Simulation summary

We ran PBEsol ΔSCF on r2SCAN+rVV10 geometries on a Ta atom (in Cl3Ta; bonded to 3 Cl, and to 2 O of the surface) of the adsorbed product of the step O-H* + O-TaCl4* → (O)2TaCl3* + HCl (earlier: TaCl5 binds at O-H and loses Cl as HCl) on OH-terminated amorphous SiO₂ (4.1 OH nm⁻²) (coverage 0.69 per nm²) (remark: not checked against measurements; one small patch, and a learned potential made the glass; the surface is metastable, as it has a lower form; the product may have lower forms; less sure for a transition metal in a compound) and found that its Ta 4f7/2 binding energy shift relative to Ta bonded to 5 Cl in gas-phase TaCl₅ is -0.65 eV. We ran HSE06 on a substitutional germanium impurity at the nitrogen site (GeN) in beta-silicon nitride (on the N site with 3 Si neighbours at a mean 1.74 Å, net spin 1 μB at charge 0 and 0 μB at charge -1, in a metastable form at charge 0) (remark: one charge is never the lowest (negative U); it has rearranged away from the named sites) and found that its ΔQ (0/-1) is 6.66 amu^½ Å and its largest atom displacement on changing charge state, 0/-1 is 0.73 angstrom. We ran r2SCAN+rVV10 on monolayer WSe₂ sandwiched between two MoSe₂ monolayers in AbA BcB CaC registry (lettered from the bottom) (sites lettered from the bottom, anions in capitals, strained to a common lattice) (remark: not checked against measurements) and found that its out-of-plane distance between the interfacial atomic planes of layers 1 and 2 from the bottom is 3.269 angstrom and its out-of-plane distance between the interfacial atomic planes of layers 2 and 3 from the bottom is 3.264 angstrom. We ran HISS on a substitutional tin impurity at the aluminum site (SnAl) in w-aluminum nitride (net spin 0 μB at charge +1 and 1 μB at charge 0) (remark: one charge is never the lowest (negative U); this method missed its lab check) and found that its charge-state transition level (+/0) referenced to the VBM is 5.37 eV and its charge-state transition level (+/0) under the CBM is 1.25 eV. We ran r2SCAN+rVV10 on Mg-doped tetragonal (P42/nmc) ZrO₂ with Mg on 3.12% of cation sites and compensating vacancies on 1.56% of O sites (clamped to the polar phase's (111) plane at +3% biaxial strain, in its own lowest orientation, one quasi-random Zr31MgO63 cell) (remark: not checked against measurements; the tetragonal cell is distorted, and is tetragonal only on average) and found that its smallest pseudocubic lattice constant is 5.121 angstrom, its intermediate axis length of the pseudocubic unit cell is 5.143 angstrom and its maximum pseudocubic lattice parameter is 5.254 angstrom. We ran r2SCAN on a Ga atom (with a share of the trapped electrons; neighbours O at 1.88, 1.88 and 1.93 Å; nearest metal In at 2.64 Å; 2.56 Å from the defect) at interstitial H (charge -1; as a hydroxyl; nearest metals Zn at 2.4 Å, Zn at 2.4 Å, In at 2.5 Å, Ga at 2.6 Å and In at 2.6 Å) in a-InGaZnO₄ (cooling rate 270 K/ps) (remark: such values missed their lab check; a learned potential made the glass; metals trap two of the electrons, and in HSE06 such forms are almost never as stable as charge +1; the sign means little, as η is near 1) and found that its ⁷¹Ga quadrupolar coupling constant C_Q is 8.5 MHz and its quadrupolar asymmetry parameter ηQ is 0.75. We ran optB88-vdW//rev-vdW-DF2 on the (10-11) surface of TaSi2 [P6422] (outer planes as cut: Si/Si/Si/Si at depths of 0.0/0.6/0.7/1.3 Å) (remark: not checked against measurements) and found that its surface formation energy (at mid-range chemical potentials) is 2.06 J/m2. When Na atom adsorbed on the surface of a freestanding 1T-PtSe₂ monolayer is calculated with r2SCAN+rVV10 (remark: depends on the cell's size; such values missed their lab check), the charge-state transition level (+/0) referenced to the VBM is 1.12 eV, the charge-state transition level (+/0) under the CBM is 0.46 eV, the (+1/0) charge transition level relative to the vacuum level is -4.83 eV, the charge-state transition level (0/-) referenced to the VBM is 1.85 eV, the charge-state transition level (0/-) under the CBM is -0.28 eV and the (0/-1) charge transition level relative to the vacuum level is -4.10 eV. We ran scalar-relativistic LDA on a pair of neutral Ge and Nb atoms in vacuum (lowest electronic state found, relative to the separate atoms) (remark: not checked against measurements) and found that its pair interaction energy at an interatomic distance of 2.2 Å is -3.459 eV. We ran optB88-vdW//rev-vdW-DF2 on Al(CH3CH(CH2)CH3)2(N(CH3)2) adsorbed on Al-terminated Al3Ti(110) (remark: the same calculation in rev-vdW-DF2 missed its lab check on binding energies) and found that its harmonic ΔG_ads at 200 °C, 10 Pa is -0.42 eV, its harmonic ΔG_ads at 300 °C, 10 Pa is -0.11 eV and its harmonic ΔG_ads at 400 °C, 10 Pa is 0.20 eV. We ran r2SCAN+rVV10 on an As atom (in AsH; bonded to H, and to Si and 2 Ni of the surface) of reacted AsH3 (split into AsH (on Ni and Si) and 2 × H (on Si)) on bare Pnma-NiSi(010) (shortest cell edge along b) (coverage 0.89 per nm²) (remark: the thin slab distorts; the surface is metastable, as it has a lower form; other products may be lower) and found that its arsenic–hydrogen bond length is 1.53 angstrom, its As–Si bond length to the surface is 2.40 angstrom, its closest As–Ni contact distance to the surface is 2.40 angstrom, its longest adsorbate–surface As–Ni bond is 2.46 angstrom and its vertical distance above the highest heavy atom of the adsorbate-free surface is 1.7 angstrom. We ran PBE0-D3(BJ)//ωB97X-D3(BJ) on the gas-phase reaction e + GaCl₂(AsH₃) → GaCl(AsH₃) + Cl⁺ + 2e (remark: not checked against measurements) and found that its thermodynamic threshold energy at 0 K is 15.33 eV.